DFT results

Crystal, Symmetry, Case, Theory, DOS within ~0.2 eV of EF [states/eV per atom]
ordered In0.5Ga0.5Se (110), "P4/mmm, No. 123", thickness t = 11.3 Å, PBE, 0.397